First-principles data

| Formula | Symmetry | System | Method | Result |
|---|---|---|---|---|
| AgAlSSe(0 1 0) | Cc, no. 9 | 12.2 Å thick | DFT (PBEsol) | calculated band gap Eg 1.7 eV |
| TaW(0 1 0) | Cmmm, no. 65 | 9.3 Å thick | vdW-DF-cx | calculated band gap Eg 0.0 eV |
| gamma′-Ni₃Ga | - | - | DFT-LDA | average DOS within approximately ±0.4 eV of the Fermi level 1.029 states/eV per atom; largest local spin magnetic moment μ_spin 0.000 μB |
| Ru₅Rh₂ | C2/m, no. 12 | - | PET-OMat-S (machine-learned potential) | average volume per atom 14 Å^3/atom |
| rock salt scandium phosphide(0 0 1) | - | 15.8 Å thick | PW91 | work function 4.5 eV |
| Na2ClBr | R-3m | (11-20) surface, 15.9 Å film | PET-OMat-S+D3(BJ) (machine-learned potential) | γ_surf 0.4 J m-2 |
| GaAl₃(0 1 0) | C2/m, no. 12 | 14.6 Å thick | DFT (PBE) | γ_surf 0.8 J m-2 |
| TaW₂Mo₂C₅ | P3m1, no. 156 | niobium-on-tungsten substitution (site 1 of 2), 1 out of 8 | DFT (PBEsol) | average DOS within approximately ±0.4 eV of the Fermi level 0.330 states/eV per atom |